Simulation summary

DD-r2SCAN run on baddeleyite-type HfO₂, Pd dopant on a Hf site (PdHf), N↑ − N↓ equivalent to 1 μB at q = +1 and 0 μB at q = 0 (remark: the host also self-traps holes; such barriers missed their lab check, and real ones can be far lower) finished: classical barrier to hole trapping by the defect in charge state 0, from configuration-coordinate curves = 0.00 eV, Marcus barrier height for hole trapping at the defect with charge 0 = 0.00 eV